First-principles data

r2SCAN meta-GGA gives ZnSnSi₂O₆(001) surface [C2/c] (7.7 Å slab) an electron affinity of 3.2 eV.

DFT-LDA predicts that a thin (112̄0)-oriented layer of ordered GaP₀.₅Sb₀.₅ (thickness ≈ 8 Å, indexed as {110} in the underlying cubic cell, Bi substituted for the outermost Sb) has an electron affinity of 4.0 eV.

SCAN predicts that a 2D sheet of MoO₃ has an electron affinity of 6.7 eV.

HSE06@PBE gives a 2D sheet of WSSe [P3̄m1] (layer count 4) an electron affinity of 3.3 eV.

PW91 gives the (10-10) surface of 4H-SiC [P63mc] (5.4 Å film, hydrogen-capped) an electron affinity of 2.0 eV.

RPBE predicts that the (001) surface of rock-salt YN [Fm-3m] (7.3 Å film) has an electron affinity of 2.6 eV.

DFT (PBE) gives the (010) surface of PbZnS2 [Cm] (3.7 Å film) an electron affinity of 2.8 eV.

DFT (PBE) gives a 2D sheet of SnGeCr₂Te₆ (remark: doubtful) an electron affinity of 4.7 eV.

PBE+D4 gives ordered Li₂S₀.₅Se₀.₅(112̄0) surface [R3̄m] (6.2 Å slab) an electron affinity of 2.4 eV.

DFT (PBE) gives SnZnO₃(100) surface [C2/m] (12.6 Å slab) an electron affinity of 5.6 eV.

WC predicts that the (010) surface of SnSi5 [Imm2] (17.8 Å film, hydrogen-capped) has an electron affinity of 3.7 eV.

DFT (PBEsol) predicts that a 2D sheet of HfSSe (remark: doubtful) has an electron affinity of 5.1 eV.

DFT (PBEsol) gives InI(001) surface [Cmcm] (7.0 Å slab) an electron affinity of 3.5 eV.

When TiO2 (phase not stated) is measured, the electron affinity is 3.9 eV. HSE06 hybrid DFT predicts that the (001) surface of TiO2(B) [C2/m] (12.5 Å film) has an electron affinity of 3.9 eV.

Measurements on Si3N4 (amorphous) find an electron affinity of 2.1 eV. WC predicts that the (0001) surface of β-Si3N4 [P63/m] (4.4 Å film) has an electron affinity of 4.7 eV.

DFT-LDA gives ordered Mg₀.₅Zn₀.₅O(112̄0) surface [P6̄m2] (3.5 Å slab) an electron affinity of 3.7 eV.

DFT (PBEsol) predicts that In₂CS(112̄0) surface [P3m1] (3.8 Å slab) has an electron affinity of 4.1 eV.

Experiment gives HfO2 (phase not stated) an electron affinity of 2.7 eV. DFT-LDA gives t-HfO₂(100) surface (9.0 Å slab) an electron affinity of 2.5 eV.

DFT (PBEsol) gives InSc₃YN₅(110) surface [I4mm] (4.6 Å slab) an electron affinity of 2.5 eV.

DFT-LDA predicts that a sheet of SnSSe [P3m1] (2 layers) has an electron affinity of 5.4 eV.

HSE06 hybrid DFT predicts that a sheet of Sn2Ge2SSe3 [Pm] (2 layers) (remark: doubtful: the step to a band edge, which was taken from another method's bands, may not hold here) has an electron affinity of 3.1 eV.

DFT (PBE) predicts that half-Heusler CoZrSb(110) surface [F4̄3m] (10.8 Å slab) has an electron affinity of 3.9 eV.

DFT (PBEsol) gives a 2D sheet of ordered SnSe₀.₅S₁.₅ an electron affinity of 5.4 eV.

PBE+D2 predicts that the (110) face of sinoite (Si₂N₂O) (4.7 Å slab) has an electron affinity of 3.4 eV.

optB88-vdW gives TiSiC₂(112̄0) surface [P6₃mc] (6.4 Å slab) an electron affinity of 3.7 eV.

In experiments on CdTe (F-43m), the electron affinity is 4.5 eV (300 K). SCAN predicts that wurtzite CdTe(112̄0) surface [P6₃mc] (11.5 Å slab) has an electron affinity of 3.7 eV.

HSE06 hybrid DFT predicts that Al₃PAs₂(112̄0) surface [P3m1] (6.0 Å slab) has an electron affinity of 4.9 eV.

DFT-LDA predicts that the (11-20) surface of MgGeN2 [R3m] (4.8 Å film) has an electron affinity of 4.7 eV.

Experiment gives GaP (cubic, F-43m) an electron affinity of 4 eV. DFT (PBEsol) gives the (10-10) surface of wurtzite GaP [P63mc] (13.3 Å film) an electron affinity of 4.0 eV.

DFT (PBEsol) gives the (100) surface of In3As2Sb [I-4m2] (8.8 Å film) an electron affinity of 4.0 eV.

DFT (PBEsol) gives rutile GeO₂(101) surface (9.6 Å slab) an electron affinity of 6.2 eV.

r2SCAN meta-GGA gives monoclinic Ag₂CO₃(001) surface (4.9 Å slab) an electron affinity of 4.1 eV.